Simulation summary

- near-interface Ga dangling bond backed by three N, SiO2 on the polar faces of Al0.25Ga0.75N, 0.6 Å into the Al0.25Ga0.75N from interface 1, the metal face, (0001), of Al0.25Ga0.75N against SiO2, total charge 0, reaction: Ga• + HF → Ga-F + H: RPBE (remark: one path at one site in one model; the released atom ends up bonded, not free; an end point may not be fully relaxed; the path dips below its end; not checked against measurements) total-energy change from initial to final state -0.88 eV
- As DB with one Al, one Ga and one In back bond near the Al2O3/As-terminated In0.5Ga0.5As(001) interface, 1.1 Å into the In0.5Ga0.5As from interface 1, the upper As-terminated (001) face of In0.5Ga0.5As against Al2O3, total charge 0, reaction: among the atoms of As• + HF, a step that breaks F-H and forms As-H: HSE06 (remark: one path at one site in one model; not checked against measurements) total-energy change from initial to final state -0.68 eV
- Si dangling bond (backed by two Si and one O) near the interface of SiO2 on Si(001) (model 3), 0.7 Å into the Si from interface 2, total charge 0, reaction: Si• + H2O → Si-OH + H: HISS (remark: one path at one site in one model; the released atom ends up bonded, not free; an end point may not be fully relaxed; the path dips below its end; not checked against measurements) total-energy change from initial to final state -0.85 eV
- an As dangling bond (backed by two Ga and one Al) near the interface of Al2O3 on As-terminated GaAs(001), 1.0 Å into the GaAs from interface 2, the lower As-terminated (001) face of GaAs against Al2O3, total charge 0, reaction: among the atoms of As• + HF, a step that breaks As-H and Al-F and forms As-H and Al-F: HSE06 (remark: one path at one site in one model; the dangling bond's spin starts on another atom; an end point may not be fully relaxed; not checked against measurements) total-energy change from initial to final state 1.10 eV
- a Si dangling bond (backed by two Si and one O) near the interface of HfO2 on Si(001), 0.6 Å into the Si from interface 2, the lower (001) face of Si against HfO2, total charge 0, reaction: Si-H + H′2 → Si-H′ + HH′: r²SCAN+rVV10 (remark: one path at one site in one model; the reactants have a lower arrangement; the products have a lower arrangement; the same calculation in HSE06 missed its lab check) total-energy change from initial to final state 0.33 eV
- regular Si–O bond near the interface between amorphous SiO2 and amorphous HfO2 on top of it, 1.3 Å into the amorphous SiO2 from interface 1, total charge 0, reaction: Si-O + HF → Si-F + H-O: r²SCAN+rVV10 (remark: one path at one site in one model; an end point may not be fully relaxed; the path dips below its start; not checked against measurements) total-energy change from initial to final state 1.17 eV
- dangling bond on an N atom bonded to two Si, near Si3N4/polar-Al0.25Ga0.75N interfaces, 3.3 Å into the amorphous Si3N4 from interface 2, the N face, (000-1), of Al0.25Ga0.75N against Si3N4, total charge 0, reaction: N• + H2 → N-H + H: r²SCAN (remark: one path at one site in one model; the released atom ends up bonded, not free; the reactants have a lower arrangement; not checked against measurements) total-energy change from initial to final state -1.34 eV
- unsaturated bond on a Ge atom bonded to three other Ge atoms, close to the interface of GeO2 on Ge(001), 1.5 Å into the Ge from interface 2, total charge 0, reaction: Ge• + H2O → Ge-OH + H: LC-ωPBE (remark: one path at one site in one model; the released atom ends up bonded, not free; an end point may not be fully relaxed; the path dips below its end; not checked against measurements) total-energy change from initial to final state 0.83 eV
- O monovacancy close to the am-Al2O3/beta-Ga2O3(-201) heterointerface, 1.1 Å into the amorphous Al2O3 from interface 1, total charge +2, reaction: H in the O vacancy + H on a nearby anion → the vacancy + H2: HSE06 (remark: one path at one site in one model; the reactants have a lower arrangement; the products have a lower arrangement; not checked against measurements) total-energy change from initial to final state 0.22 eV
- Si dangling bond (two O neighbors and one Si neighbor) near the interface between SiO2 and Si0.75Ge0.25(110) pseudomorphically strained to Si, 1.4 Å into the amorphous SiO2 from interface 1, total charge 0, reaction: Si-H → bare Si + H in a nearby bond: HSE06 (remark: one path at one site in one model; the bonds that change differ from those named; this method missed its lab check) total-energy change from initial to final state 2.44 eV
- an N dangling bond (backed by three Ga) near the interface of SiO2 on the polar faces of GaN, 0.9 Å into the GaN from interface 2, the N face, (000-1), of GaN against SiO2, total charge 0, reaction: N• + H2 → N-H + H: LC-ωPBE (remark: one path at one site in one model; not checked against measurements) total-energy change from initial to final state -0.56 eV
- an N dangling bond (backed by three Ga) near the interface of Al2O3 on Al0.25Ga0.75N(0001), 1.0 Å into the Al0.25Ga0.75N from interface 2, the N face, (000-1), of Al0.25Ga0.75N against Al2O3, total charge 0, reaction: N-H + H′2 → N-H′ + HH′: HISS (remark: one path at one site in one model; not checked against measurements) total-energy change from initial to final state 0.00 eV
- regular Al–O bond near the interface between amorphous InGaZn4O7 and amorphous Al2O3 on top of it, 2.9 Å into the amorphous Al2O3 from interface 1, total charge 0, reaction: Al-O + H2O → Al-OH + H-O: r²SCAN+rVV10 (remark: one path at one site in one model; the bonds that change differ from those named; not checked against measurements) total-energy change from initial to final state 0.45 eV
- regular Al–O bond near the interface between amorphous InGaZnO4 and amorphous Al2O3 on top of it, 0.8 Å into the amorphous Al2O3 from interface 2, total charge 0, reaction: Al-O + H2 → Al-H + H-O: RPBE (remark: one path at one site in one model; not checked against measurements) total-energy change from initial to final state 0.48 eV
- O_3≡Si• defect near the interface of SiO2 on the polar faces of 4H-SiC, 4.6 Å into the amorphous SiO2 from interface 1, the Si face, (0001), of 4H-SiC against SiO2, total charge 0, reaction: Si• + H2O → Si-OH + H: LC-ωPBE (remark: one path at one site in one model; not checked against measurements) total-energy change from initial to final state -0.55 eV
- regular In–O bond near the interface between amorphous InGaZnO4 and amorphous SiO2 on top of it, 1.8 Å into the amorphous InGaZnO4 from interface 1, total charge 0, reaction: among the atoms of In-O + HF, a step that breaks In-O, In-O, Zn-O, Zn-F, Zn-O and O-H and forms In-O, In-F, Zn-O, Zn-O and O-H: r²SCAN (remark: one path at one site in one model; may include a change elsewhere in the stack; not checked against measurements) total-energy change from initial to final state -0.08 eV
- a Si dangling bond (backed by three Si) near the interface of Al2O3 on Si(001), 0.9 Å into the Si from interface 1, the upper (001) face of Si against Al2O3, total charge +1, reaction: Si-H + H on an anion → bare Si + H2: HISS (remark: one path at one site in one model; the end was held apart, and is no minimum; the same calculation in HSE06 missed its lab check) total-energy change from initial to final state 2.19 eV
- missing O atom near the interface of amorphous Al2O3 with amorphous In3GaZn2O8, 0.6 Å into the amorphous In3GaZn2O8 from interface 2, total charge 0, reaction: the O vacancy + H2 → 2 H on its cations: r²SCAN+rVV10 (remark: one path at one site in one model; the products have a lower arrangement; not checked against measurements) total-energy change from initial to final state -0.45 eV
- regular Si–Si bond near the Si(001)/Si4O5N2 interface, 0.1 Å into the amorphous Si4O5N2 from interface 2, total charge 0, reaction: Si-Si + H2 → Si-H + H-Si: RPBE (remark: one path at one site in one model; not checked against measurements) total-energy change from initial to final state 1.08 eV
- missing O atom near the interface of amorphous HfO2 with amorphous InGa3Zn2O8, 6.3 Å into the amorphous InGa3Zn2O8 from interface 1, total charge +2, reaction: H in the O vacancy + H on a nearby anion → the vacancy + H2: r²SCAN (remark: one path at one site in one model; the H2 is bound to the site; the end was held apart, and is no minimum; not checked against measurements) total-energy change from initial to final state 1.16 eV
- Si2N2O on Si(001), Si dangling bond (backed by three Si, a centre of the Pb family) near the interface, 0.8 Å into the Si from interface 1, total charge +1, reaction: among the atoms of Si-H + H in a bond of the channel, a step that breaks Si-H and forms Si-Si and H-H: HSE06 (remark: one path at one site in one model; the H2 is bound to the site; this method missed its lab check) total-energy change from initial to final state 0.57 eV
- regular O site near the interface between amorphous In3GaZn2O8 and amorphous HfO2 on top of it, 1.6 Å into the amorphous In3GaZn2O8 from interface 2, total charge +1, reaction: O-H → H on another O, sought towards the channel's middle: r²SCAN (remark: one path at one site in one model; the end is hardly a minimum; the reactants have a lower arrangement; the products have a lower arrangement; not checked against measurements) total-energy change from initial to final state 0.32 eV
- near-interface N-Ga3 dangling bond for Al2O3 on GaN(0001), 1.1 Å into the GaN from interface 2, the N face, (000-1), of GaN against Al2O3, total charge 0, reaction: among the atoms of N• + H2, a step that breaks N-H and forms N-H: r²SCAN (remark: one path at one site in one model; not checked against measurements) total-energy change from initial to final state 0.00 eV
- missing O atom near the interface of amorphous Al2O3 with amorphous SiO2, 6.1 Å into the amorphous SiO2 from interface 1, total charge 0, reaction: among the atoms of Si-Si + H2, a step that breaks H-H and forms Si-H and Si-H: RPBE (remark: one path at one site in one model; may include a change elsewhere in the stack; not checked against measurements) total-energy change from initial to final state -2.54 eV
- C3≡Si• dangling bond near the Al2O3/4H-SiC(0001) interface, 0.9 Å into the 4H-SiC from interface 1, the Si face, (0001), of 4H-SiC against Al2O3, total charge +1, reaction: among the atoms of Si-H + H in a bond of the channel, a step that breaks C-H, Si-H and Al-O and forms O-H: HISS (remark: one path at one site in one model; an end point may not be fully relaxed; the path dips below its end; not checked against measurements) total-energy change from initial to final state -1.62 eV
- missing O atom near the interface of amorphous HfO2 with amorphous InGaZnO4, 5.6 Å into the amorphous HfO2 from interface 2, total charge +2, reaction: H in the O vacancy + H on a nearby anion → the vacancy + H2: HISS (remark: one path at one site in one model; the H2 is bound to the site; an end point may not be fully relaxed; may include a change elsewhere in the stack; the path dips below its end; the reactants have a lower arrangement; not checked against measurements) total-energy change from initial to final state -0.63 eV
- N vacancy near the interface of Si3N4 on polar GaN surfaces, 5.3 Å into the amorphous Si3N4 from interface 2, the N face, (000-1), of GaN against Si3N4, total charge +2, reaction: H in the N vacancy → the vacancy + H on a nearby anion: HISS (remark: one path at one site in one model; not checked against measurements) total-energy change from initial to final state 0.46 eV
- a regular O atom near the interface of amorphous Al2O3 on amorphous InGa3Zn2O8, 1.2 Å into the amorphous Al2O3 from interface 1, total charge +1, reaction: O-H → H on another O, sought towards the channel's middle: r²SCAN (remark: one path at one site in one model; the reactants have a lower arrangement; the products have a lower arrangement; not checked against measurements) total-energy change from initial to final state -0.59 eV
- N vacancy close to the Si(001)/Si3N4 interface, 2.1 Å into the amorphous Si3N4 from interface 1, total charge +1, reaction: among the atoms of the N vacancy + H2, a step that breaks Si-Si and H-H and forms Si-H and Si-H: HISS (remark: one path at one site in one model; not checked against measurements) total-energy change from initial to final state -1.48 eV
- an N dangling bond (backed by three Ga) near the interface of Al2SiO5 on GaN(0001), 1.1 Å into the GaN from interface 2, the N face, (000-1), of GaN against Al2SiO5, total charge +1, reaction: among the atoms of N-H + H on an anion, a step that breaks N-H, Al-O, O-H, O-Al, Al-O and Al-O and forms N-H, Al-O, O-Al, Al-O, O-Al and O-H: r²SCAN (remark: one path at one site in one model; an end point may not be fully relaxed; the path dips below its start; not checked against measurements) total-energy change from initial to final state -1.89 eV
- S vacancy near the interface of an amorphous HfO2 layer on a MoS2 monolayer, 1.5 Å into the monolayer MoS2 from interface 1, total charge 0, reaction: the S vacancy + H2 → 2 H on its cations: r²SCAN+rVV10 (remark: one path at one site in one model; not checked against measurements) total-energy change from initial to final state -0.43 eV
- regular In–O bond near the interface between amorphous InGaZn4O7 and amorphous HfO2 on top of it, 0.7 Å into the amorphous InGaZn4O7 from interface 2, total charge 0, reaction: among the atoms of In-O + HF, a step that breaks Ga-F, Zn-O, Zn-O, Zn-O, O-Hf, Hf-O, Hf-O and O-H and forms Zn-F, Zn-O, Zn-O, O-Hf, O-Hf, Hf-O, Hf-O and O-H: r²SCAN (remark: one path at one site in one model; an end point may not be fully relaxed; may include a change elsewhere in the stack; not checked against measurements) total-energy change from initial to final state 0.16 eV